Computed values

compound & symmetry & functional & result \\
\hline
CrPd$_{15}$Zn$_{4}$ intermetallic & P4/mmm, No. 123 & r2SCAN meta-GGA & 3d orbital population per Cr atom (occupied states) 4.8; occupied Cr 3d band center relative to the Fermi level -1.85 eV; 4d orbital population per Pd atom (occupied states) 9.4; occupied Pd 4d band center relative to the Fermi level -2.66 eV; 3d orbital population per Zn atom (occupied states) 10; occupied Zn 3d band center relative to the Fermi level -7.00 eV \\
CoAu2Sn4 & C2/m & r2SCAN meta-GGA & 5p orbital population per Sn atom (occupied states) 2.6; occupied Sn 5p band center relative to the Fermi level -3.26 eV \\
CrMn$_{2}$Pt intermetallic & P4/mmm, No. 123 & r2SCAN meta-GGA & 3d orbital population per Cr atom (occupied states) 5.0; occupied Cr 3d band center relative to the Fermi level -2.59 eV; 3d orbital population per Mn atom (occupied states) 5.6; occupied Mn 3d band center relative to the Fermi level -3.17 eV; 5d orbital population per Pt atom (occupied states) 9.1; occupied Pt 5d band center relative to the Fermi level -4.07 eV \\
Cu$_{3}$Au$_{2}$Zn$_{6}$ intermetallic & Imm2, No. 44 & r2SCAN meta-GGA & 3d orbital population per Cu atom (occupied states) 9.8; occupied Cu 3d band center relative to the Fermi level -3.12 eV; 5d orbital population per Au atom (occupied states) 9.8; occupied Au 5d band center relative to the Fermi level -5.12 eV; 3d orbital population per Zn atom (occupied states) 10; occupied Zn 3d band center relative to the Fermi level -7.80 eV \\
Ba2GdFeO6 & #225 & r2SCAN+U & 5p orbital population per Ba atom (occupied states) 5.9; mean energy of the filled barium 5p states measured from the valence band edge -10.57 eV; 5d orbital population per Gd atom (occupied states) 1.4; mean energy of the filled gadolinium 5d states measured from the valence band edge -2.63 eV; 4f orbital population per Gd atom (occupied states) 7.1; mean energy of the filled gadolinium 4f states measured from the valence band edge -2.27 eV \\
TaPdPt$_{6}$ intermetallic & P4/mmm, No. 123 & r2SCAN meta-GGA & 5d orbital population per Ta atom (occupied states) 3.7; occupied Ta 5d band center relative to the Fermi level -3.92 eV; 4d orbital population per Pd atom (occupied states) 9.3; occupied Pd 4d band center relative to the Fermi level -2.47 eV; 5d orbital population per Pt atom (occupied states) 8.9; occupied Pt 5d band center relative to the Fermi level -3.60 eV \\
MnPd$_{15}$Sn$_{4}$ intermetallic & P4/mmm, No. 123 & r2SCAN meta-GGA & 5p orbital population per Sn atom (occupied states) 2.4; occupied Sn 5p band center relative to the Fermi level -4.25 eV \\
sodium copper gallium fluoride (NaCuGaF$_{6}$) & C2/c, No. 15 & r2SCAN+U & 2p orbital population per F atom (occupied states) 5.6; mean energy of the filled fluorine 2p states measured from the valence band edge -2.96 eV \\
CsCuPS$_{4}$ & I4/mcm, No. 140 & r2SCAN+rVV10 & 5p orbital population per Cs atom (occupied states) 6.0; mean energy of the filled cesium 5p states measured from the valence band edge -8.07 eV; 3d orbital population per Cu atom (occupied states) 9.5; mean energy of the filled copper 3d states measured from the valence band edge -2.82 eV; 3p orbital population per P atom (occupied states) 2.8; 3p orbital population per S atom (occupied states) 4.7 \\
terbium nickel silicide (Tb$_{2}$Ni$_{3}$Si$_{5}$) & Ibam, No. 72 & r2SCAN meta-GGA & 5d orbital population per Tb atom (occupied states) 2.5; occupied Tb 5d band center relative to the Fermi level -3.34 eV; 3d orbital population per Ni atom (occupied states) 8.9; occupied Ni 3d band center relative to the Fermi level -2.82 eV; 3p orbital population per Si atom (occupied states) 2.9; occupied Si 3p band center relative to the Fermi level -4.27 eV \\
orthorhombic dithallium dicadmium sulfate & - & r2SCAN meta-GGA & 3p orbital population per S atom (occupied states) 1.2; mean energy of the filled sulfur 3p states measured from the valence band edge -6.04 eV; 2p orbital population per O atom (occupied states) 4.9; mean energy of the filled oxygen 2p states measured from the valence band edge -2.80 eV \\
zirconium cobalt germanide (Zr$_{2}$CoGe) & Pmn2$_{1}$, No. 31 & r2SCAN meta-GGA & 4d orbital population per Zr atom (occupied states) 3.1; occupied Zr 4d band center relative to the Fermi level -2.00 eV; 3d orbital population per Co atom (occupied states) 7.8; occupied Co 3d band center relative to the Fermi level -2.09 eV; 4s orbital population per Ge atom (occupied states) 1.4; occupied Ge 4s band center relative to the Fermi level -9.17 eV \\
NiCuSn$_{2}$ intermetallic & P$\bar{3}$m1, No. 164 & r2SCAN meta-GGA & 5p orbital population per Sn atom (occupied states) 2.8; occupied Sn 5p band center relative to the Fermi level -3.29 eV \\
Ba$_{3}$In$_{2}$ intermetallic & C2/c, No. 15 & r2SCAN meta-GGA & 5p orbital population per Ba atom (occupied states) 6.0; occupied Ba 5p band center relative to the Fermi level -14.29 eV; 5s orbital population per In atom (occupied states) 1.5; occupied In 5s band center relative to the Fermi level -4.91 eV; 5p orbital population per In atom (occupied states) 3.1; occupied In 5p band center relative to the Fermi level -0.91 eV \\
Ca$_{2}$ZnAl intermetallic & P4/mmm, No. 123 & r2SCAN meta-GGA & 3d orbital population per Zn atom (occupied states) 10; occupied Zn 3d band center relative to the Fermi level -7.15 eV; 3p orbital population per Al atom (occupied states) 3.2; occupied Al 3p band center relative to the Fermi level -1.21 eV \\
indium iridium telluride (InIr$_{3}$Te$_{5}$) & P2/m, No. 10 & r2SCAN meta-GGA & 5s orbital population per In atom (occupied states) 1.4; occupied In 5s band center relative to the Fermi level -5.40 eV; 5p orbital population per In atom (occupied states) 1.9; 5d orbital population per Ir atom (occupied states) 8.0; occupied Ir 5d band center relative to the Fermi level -3.33 eV; 5s orbital population per Te atom (occupied states) 1.8 \\
lanthanum rhodium zinc silicide (LaRh$_{2}$ZnSi) & P4/nmm, No. 129 & r2SCAN meta-GGA & 5d orbital population per La atom (occupied states) 2.2; occupied La 5d band center relative to the Fermi level -2.92 eV; 4f orbital population per La atom (occupied states) 0.2; occupied La 4f band center relative to the Fermi level -2.07 eV; 4d orbital population per Rh atom (occupied states) 8.5; occupied Rh 4d band center relative to the Fermi level -2.87 eV \\
As$_{2}$Cd$_{4}$PRb & R$\bar{3}$m, No. 166 & r2SCAN+rVV10 & 4p orbital population per As atom (occupied states) 4.6; occupied As 4p band center relative to the Fermi level -2.22 eV; 3p orbital population per P atom (occupied states) 4.7; occupied P 3p band center relative to the Fermi level -2.97 eV \\
O$_{4}$SiV$_{2}$ & Pnma, No. 62 & r2SCAN+U & 3d orbital population per V atom (occupied states) 3.5; mean energy of the filled vanadium 3d states measured from the valence band edge -1.22 eV; 3p orbital population per Si atom (occupied states) 0.9; mean energy of the filled silicon 3p states measured from the valence band edge -7.54 eV; 2p orbital population per O atom (occupied states) 5.1; mean energy of the filled oxygen 2p states measured from the valence band edge -6.00 eV \\
Ca$_{8}$CuSn$_{2}$ intermetallic & C2/m, No. 12 & r2SCAN meta-GGA & 3d orbital population per Cu atom (occupied states) 9.9; occupied Cu 3d band center relative to the Fermi level -2.81 eV; 5s orbital population per Sn atom (occupied states) 1.7; occupied Sn 5s band center relative to the Fermi level -7.44 eV; 5p orbital population per Sn atom (occupied states) 4.5; occupied Sn 5p band center relative to the Fermi level -1.99 eV \\
ZrNiRhAl & F-43m & r2SCAN meta-GGA & 3p orbital population per Al atom (occupied states) 2.4; occupied Al 3p band center relative to the Fermi level -3.32 eV \\
FeNiPd4 & C2/m & r2SCAN meta-GGA & 3d orbital population per Fe atom (occupied states) 6.4; occupied Fe 3d band center relative to the Fermi level -3.77 eV; 3d orbital population per Ni atom (occupied states) 8.7; occupied Ni 3d band center relative to the Fermi level -2.17 eV; 4d orbital population per Pd atom (occupied states) 9.3; occupied Pd 4d band center relative to the Fermi level -3.00 eV \\
RuPdGaAl intermetallic & Pmmm, No. 47 & r2SCAN meta-GGA & 4d orbital population per Ru atom (occupied states) 7.6; occupied Ru 4d band center relative to the Fermi level -2.76 eV; 4d orbital population per Pd atom (occupied states) 9.3; occupied Pd 4d band center relative to the Fermi level -4.47 eV; 4s orbital population per Ga atom (occupied states) 1.0; occupied Ga 4s band center relative to the Fermi level -8.33 eV \\
C$_{2}$HCsN$_{8}$ & Pc, No. 7 & r2SCAN+rVV10 & 1s orbital population per H atom (occupied states) 0.5; mean energy of the filled hydrogen 1s states measured from the valence band edge -8.48 eV \\